Calculated properties

SiO2/Si(001) interface at a compressive biaxial strain of 1.5%, O atom (bonded to 2 Si at 1.61 to 1.68 Å with an angle of 131°; 3.1 Å from the defect's centre; 1.5 Å into the amorphous SiO2 from the interface) at a Si dangling bond (backed by three Si, a centre of the Pb family) (charge -1; 0.7 Å into the Si from the interface) in a stack; HSE06 ΔSCF (remark: atoms' shifts narrowly missed their lab check; one small model of the interface); EB − ⟨EB⟩ for O 1s (average taken inside the amorphous SiO2 without the defect) -1.53 eV
bare (001) surface of C54-TiSi2, O atom (bonded to H and C, and to Ti of the surface) of intact adsorbed HCOOH, 0.64 nm⁻² coverage; r²SCAN ΔSCF on r²SCAN+rVV10 geometries (remark: not checked against measurements; the thin slab distorts; the surface is metastable, as it has a lower form); O 1s core-electron binding energy shift (ΔCEBE) from the O with bonded neighbours H and C in HCOOH vapour, once the pre-adsorption work function is added to the surface value -3.01 eV; initial-state part of the O 1s shift (relative to O bonded to H and C in gaseous HCOOH, after adding the adsorbate-free surface's work function) 0.19 eV; final-state (screening) part of the O 1s shift (relative to O bonded to H and C in gaseous HCOOH, after adding the adsorbate-free surface's work function) -3.20 eV